elementary step CoF* → Co* + F* on Co/Si-terminated CoSi2(110) by rev-vdW-DF2 → Co-F distance in the transition state (breaking bond) 1.88 Å, magnitude of the transition state's imaginary frequency (rigid slab) 144 cm-1, net Bader charge on the adsorbate in the transition state -0.62 e, zero-point correction to the forward barrier 0.00 eV